First-principles data

HfVBr6 in P-31m
functional: HSE06+D3(BJ)
bulk elastic modulus: 16 GPa

PbGeSi in C2/m
functional: PET-OMat-S (machine-learned potential)
bulk elastic modulus: 49 GPa

Mo6As5P in P-62m
functional: PET-OMat-S (machine-learned potential)
bulk elastic modulus: 185 GPa

TaZr4TiN6 in P4mm
functional: GGA-PBEsol
bulk elastic modulus: 282 GPa

Nb3Se in Pm-3n
functional: HSE12s+SOC
bulk elastic modulus: 181 GPa

Sr2Zn2In2GaSn3 in C2
functional: PET-OMat-S (machine-learned potential)
bulk elastic modulus: 40 GPa

ordered AgZn0.5Cd0.5 in I-4m2
functional: MACE-MPA-0 (machine-learned potential)
bulk elastic modulus: 71 GPa

InSnCu4 in F-43m
functional: HISS
bulk elastic modulus: 99 GPa

Mn3W3Si2 in R32
functional: MACE-MPA-0 (machine-learned potential)
bulk elastic modulus: 209 GPa

TiAuIn in F-43m
functional: GGA-PBEsol
bulk elastic modulus: 120 GPa

WNi3 in Pm-3n
functional: GGA-PBEsol
bulk elastic modulus: 270 GPa

Cd2Zn4Se4STe in P1
functional: PET-MAD-S 1.6 (machine-learned potential)
bulk elastic modulus: 55 GPa

TaNbGe2Si2 in C2/m
functional: MACE-MPA-0 (machine-learned potential)
bulk elastic modulus: 170 GPa

CdHg3S3Se in R3m
functional: SevenNet-0 (machine-learned potential)
bulk elastic modulus: 47 GPa

Ta2Nb2VN5 in P-6m2
functional: GGA-PBEsol
bulk elastic modulus: 346 GPa

In2GaNSb2 in P3m1
functional: GGA-PBEsol
bulk elastic modulus: 56 GPa

Y3PtNi2 in P4/mmm
functional: MACE-MPA-0 (machine-learned potential)
bulk elastic modulus: 87 GPa

Sr2PdPtO6 in P312
functional: SevenNet-0 (machine-learned potential)
bulk elastic modulus: 85 GPa

Pb2HgSeTe2 in P1
functional: MACE-MPA-0 (machine-learned potential)
bulk elastic modulus: 23 GPa

ZrCoZn in Imma
functional: GGA-PBEsol
bulk elastic modulus: 157 GPa

Mg4CdZnO6 in P-3m1
functional: GGA-PBEsol
bulk elastic modulus: 160 GPa

Sr2ScAlO6 in Fm-3m
functional: r²SCAN
bulk elastic modulus: 151 GPa

KAgMgSeS in P-1
functional: PET-MAD-S 1.6 (machine-learned potential)
bulk elastic modulus: 18 GPa

Ga2AlPSb2 in Imm2
functional: PET-OMat-S (machine-learned potential)
bulk elastic modulus: 54 GPa